Simulation summary

crystal & system & method & remark & result \\
\hline
underdense amorphous InGaZnO$_{4}$ of density 5.53 g/cm³ & Zn atom (bonded to 4 O at 1.88 to 2.11 Å), defect-free, quenched sample 5 & r²SCAN & such values missed their lab check; a learned potential made the glass & ⁶⁷Zn quadrupole coupling C_Q (eQV_zz/h) -28.4 MHz; η$_{Q}$ 0.58 \\
amorphous SiO$_{2}$ surface at a coverage of 4.1 Si-CH$_{3}$ groups per nm² & Co atom (in a molecule with no bond to the surface; bonded to 5 C and Co; one of 2 alike) of intact adsorbed dicobalt hexacarbonyl tert-butylacetylene, coverage 0.69 per nm² & PBEsol ΔSCF on r2SCAN+rVV10 geometries & its lab check passed, but had no case like this; one small patch, and a learned potential made the glass; its calibration, in a metal, may not carry over; less sure for a transition metal in a compound & cobalt 2p3/2 ionisation energy referred to the adsorbate-free surface's vacuum level after calibration against a single measured line 785.88 eV \\